First-principles data

crystal & space group & theory & remark & result & experimental value \\
\hline
NaZr4Cu2Si4P2Se2Cl & I4/mmm, no. 139 & r2SCAN+rVV10 & - & Wulff-shape surface energy Σγ_hkl A_hkl/ΣA_hkl 0.50 J/m^2; relative area of the most exposed facet family in the Wulff construction 76 %; flatness of the Wulff construction 6.8; elongation of the equilibrium crystal habit 1; equilibrium morphology sphericity 0.54; E_f of a 5 nm nanoparticle -0.977 eV atom⁻¹ & - \\
SiO2 & R-3 & r²SCAN & with most of the surface rearranged & Wulff-shape surface energy Σγ_hkl A_hkl/ΣA_hkl 0.95 J/m^2; relative area of the most exposed facet family in the Wulff construction 56 %; flatness of the Wulff construction 1; elongation of the equilibrium crystal habit 1.22; equilibrium morphology sphericity 0.90; E_f of a 5 nm nanoparticle -2.872 eV atom⁻¹ & SiO2 (phase not stated): mean surface energy 0.307 J/m² (silica) \\
RuGe & Pm-3m, no. 221 & r²SCAN & - & Wulff-shape surface energy Σγ_hkl A_hkl/ΣA_hkl 1.33 J/m^2; flatness of the Wulff construction 1; elongation of the equilibrium crystal habit 1; equilibrium morphology sphericity 0.94; E_f of a 5 nm nanoparticle -0.069 eV atom⁻¹ & - \\
Hf2MnCd2 & I4/mmm & r²SCAN & - & Wulff-shape surface energy Σγ_hkl A_hkl/ΣA_hkl 1.30 J/m^2; flatness of the Wulff construction 1.38; elongation of the equilibrium crystal habit 1; E_f of a 5 nm nanoparticle 0.152 eV atom⁻¹ & - \\
TlAsTeO6 & P-31c & r²SCAN & - & Wulff-shape surface energy Σγ_hkl A_hkl/ΣA_hkl 0.36 J/m^2; relative area of the most exposed facet family in the Wulff construction 56 %; flatness of the Wulff construction 3.3; elongation of the equilibrium crystal habit 1; equilibrium morphology sphericity 0.75; E_f of a 5 nm nanoparticle -1.086 eV atom⁻¹ & - \\
BeV2O6 & I41/acd, no. 142 & GGA-PBEsol & - & Wulff-shape surface energy Σγ_hkl A_hkl/ΣA_hkl 0.39 J/m^2; relative area of the most exposed facet family in the Wulff construction 69 %; flatness of the Wulff construction 1; elongation of the equilibrium crystal habit 1.11; equilibrium morphology sphericity 0.80; E_f of a 5 nm nanoparticle -2.377 eV atom⁻¹ & - \\
HfZr2GeO8 & I-42m, no. 121 & r²SCAN & - & Wulff-shape surface energy Σγ_hkl A_hkl/ΣA_hkl 1.57 J/m^2; relative area of the most exposed facet family in the Wulff construction 30 %; flatness of the Wulff construction 1.11; elongation of the equilibrium crystal habit 1; equilibrium morphology sphericity 0.95; E_f of a 5 nm nanoparticle -3.147 eV atom⁻¹ & - \\
CsTa2O5F & Pna21, no. 33 & r²SCAN & with most of the surface rearranged & Wulff-shape surface energy Σγ_hkl A_hkl/ΣA_hkl 0.97 J/m^2 & - \\
MgFe17Zn8 & P4/m, no. 83 & r²SCAN & - & Wulff-shape surface energy Σγ_hkl A_hkl/ΣA_hkl 1.72 J/m^2; relative area of the most exposed facet family in the Wulff construction 34 %; flatness of the Wulff construction 1; elongation of the equilibrium crystal habit 1.16; equilibrium morphology sphericity 0.94; E_f of a 5 nm nanoparticle 0.184 eV atom⁻¹ & - \\
PbO2 (plumbic oxide) & I41/amd, no. 141 & r²SCAN & - & Wulff-shape surface energy Σγ_hkl A_hkl/ΣA_hkl 0.64 J/m^2; relative area of the most exposed facet family in the Wulff construction 88 %; flatness of the Wulff construction 1; elongation of the equilibrium crystal habit 1.43; E_f of a 5 nm nanoparticle -0.799 eV atom⁻¹ & - \\
Ba3SiO & Pnma & r2SCAN+rVV10 & - & Wulff-shape surface energy Σγ_hkl A_hkl/ΣA_hkl 0.61 J/m^2; relative area of the most exposed facet family in the Wulff construction 62 %; flatness of the Wulff construction 1.03; elongation of the equilibrium crystal habit 1.03; equilibrium morphology sphericity 0.92; E_f of a 5 nm nanoparticle -1.296 eV atom⁻¹ & - \\
TaW2As & P4/nmm, no. 129 & r²SCAN & - & Wulff-shape surface energy Σγ_hkl A_hkl/ΣA_hkl 0.70 J/m^2; relative area of the most exposed facet family in the Wulff construction 76 %; flatness of the Wulff construction 6.73; elongation of the equilibrium crystal habit 1; equilibrium morphology sphericity 0.53; E_f of a 5 nm nanoparticle -0.034 eV atom⁻¹ & - \\
LaHf2TaC2N2 & R-3m, no. 166 & r²SCAN & - & Wulff-shape surface energy Σγ_hkl A_hkl/ΣA_hkl 1.43 J/m^2; relative area of the most exposed facet family in the Wulff construction 54 %; flatness of the Wulff construction 1.1; elongation of the equilibrium crystal habit 1; equilibrium morphology sphericity 0.86; E_f of a 5 nm nanoparticle -1.171 eV atom⁻¹ & - \\
NdSbTe & P4/nmm, no. 129 & r2SCAN+rVV10 & - & Wulff-shape surface energy Σγ_hkl A_hkl/ΣA_hkl 0.65 J/m^2; relative area of the most exposed facet family in the Wulff construction 48 %; flatness of the Wulff construction 1.43; elongation of the equilibrium crystal habit 1; equilibrium morphology sphericity 0.89; E_f of a 5 nm nanoparticle -1.243 eV atom⁻¹ & - \\
Ba4Te3 & R-3m, no. 166 & r2SCAN+rVV10 & - & Wulff-shape surface energy Σγ_hkl A_hkl/ΣA_hkl 0.35 J/m^2; flatness of the Wulff construction 1.15; elongation of the equilibrium crystal habit 1; E_f of a 5 nm nanoparticle -1.616 eV atom⁻¹ & - \\
Sr3Ti4O11 & Cccm, no. 66 & r2SCAN+U & - & Wulff-shape surface energy Σγ_hkl A_hkl/ΣA_hkl 1.05 J/m^2; relative area of the most exposed facet family in the Wulff construction 41 %; flatness of the Wulff construction 1.31; elongation of the equilibrium crystal habit 1.01; E_f of a 5 nm nanoparticle -3.308 eV atom⁻¹ & - \\
V13S24 & R-3, no. 148 & r²SCAN & - & Wulff-shape surface energy Σγ_hkl A_hkl/ΣA_hkl 0.31 J/m^2; relative area of the most exposed facet family in the Wulff construction 55 %; flatness of the Wulff construction 1.69; elongation of the equilibrium crystal habit 1; equilibrium morphology sphericity 0.87; E_f of a 5 nm nanoparticle -1.026 eV atom⁻¹ & - \\
Ti3ZnC & Pm-3m & r²SCAN & - & Wulff-shape surface energy Σγ_hkl A_hkl/ΣA_hkl 2.26 J/m^2; relative area of the most exposed facet family in the Wulff construction 66 %; flatness of the Wulff construction 1; elongation of the equilibrium crystal habit 1; equilibrium morphology sphericity 0.91; E_f of a 5 nm nanoparticle -0.300 eV atom⁻¹ & - \\
Zr3TiN5 & Cm & r²SCAN & - & Wulff-shape surface energy Σγ_hkl A_hkl/ΣA_hkl 1.34 J/m^2; relative area of the most exposed facet family in the Wulff construction 53 %; flatness of the Wulff construction 1.09; elongation of the equilibrium crystal habit 1.07; equilibrium morphology sphericity 0.85; E_f of a 5 nm nanoparticle -1.642 eV atom⁻¹ & - \\
Fe2O3 (diiron trioxide) & C2/m, no. 12 & r2SCAN+U & - & Wulff-shape surface energy Σγ_hkl A_hkl/ΣA_hkl 1.16 J/m^2; relative area of the most exposed facet family in the Wulff construction 36 %; flatness of the Wulff construction 1.18; elongation of the equilibrium crystal habit 1.12; E_f of a 5 nm nanoparticle -1.548 eV atom⁻¹ & Fe2O3 (haematite, R-3c): mean surface energy 1.357 J/m² (surface free energy in vacuo) \\
La3Co4Si2B2Br & I-4m2, no. 119 & GGA-PBEsol & - & Wulff-shape surface energy Σγ_hkl A_hkl/ΣA_hkl 0.83 J/m^2; relative area of the most exposed facet family in the Wulff construction 60 %; flatness of the Wulff construction 3.18; elongation of the equilibrium crystal habit 1; equilibrium morphology sphericity 0.74; E_f of a 5 nm nanoparticle -0.611 eV atom⁻¹ & - \\
Sr3NiNb2O9 (strontium nickel niobate) & P-3c1, no. 165 & r²SCAN & - & Wulff-shape surface energy Σγ_hkl A_hkl/ΣA_hkl 1.25 J/m^2; flatness of the Wulff construction 1.02; elongation of the equilibrium crystal habit 1; E_f of a 5 nm nanoparticle -2.842 eV atom⁻¹ & - \\
Ag2HgSnTe4 & P-42m, no. 111 & r2SCAN+rVV10 & with most of the surface rearranged & Wulff-shape surface energy Σγ_hkl A_hkl/ΣA_hkl 0.25 J/m^2; relative area of the most exposed facet family in the Wulff construction 56 %; flatness of the Wulff construction 1.34; elongation of the equilibrium crystal habit 1; equilibrium morphology sphericity 0.82; E_f of a 5 nm nanoparticle -0.044 eV atom⁻¹ & - \\
CsPaO3 & Pm-3m & GGA-PBEsol & - & Wulff-shape surface energy Σγ_hkl A_hkl/ΣA_hkl 0.82 J/m^2; flatness of the Wulff construction 1; elongation of the equilibrium crystal habit 1; equilibrium morphology sphericity 0.94; E_f of a 5 nm nanoparticle -2.996 eV atom⁻¹ & - \\